DFT results

compound & symmetry & system & theory & remark & result \\
\hline
LiAg$_9$ & Pmmm, orthorhombic & - & HSE06 & - & electronic density of states near the Fermi level (within about 0.2 eV) 0.239 states/eV per atom \\
Zn$_4$NiZr$_5$ & P4/mmm, tetragonal & - & TASK & doubtful: the average over energy may be far from the value at the Fermi level itself, and can even change the other way & electronic density of states near the Fermi level (within about 0.2 eV) 0.675 states/eV per atom \\
Hf6AlGaN2 & Amm2 & +0.8% uniaxial strain along [001] & BEEF-vdW & - & electronic density of states near the Fermi level (within about 0.2 eV) 0.492 states/eV per atom; ΔE vs. the undeformed cell 0.548 meV per atom; uniaxial stress (+ tensile, − compressive) 1.339 GPa \\
Nb$_4$B$_2$GeSe & P-6m2, hexagonal & using the Nb$_4$B$_2$SnSe cell parameters & optB86b-vdW & - & electronic density of states near the Fermi level (within about 0.2 eV) 0.407 states/eV per atom \\